Task: estimate the DFT-HSE06 result for an Al–vacancy defect pair (Al_Ga–V_Ga) in alpha-gallium nitride (charge 0, spin 3/2, about Cs symmetry, nucleus: Ga with 4 N at 1.92 to 1.96 Å, 1.92 Å from the atom with the most spin, mean of 2 alike, the lower in isotropic coupling's size of 2 such) (remark: the isotropic part lacks core polarization).
Answer: ⁶⁹Ga isotropic hyperfine coupling -30.7 MHz and anisotropic part (A∥ − a_iso)/2 of the ⁶⁹Ga hyperfine interaction -0.35 MHz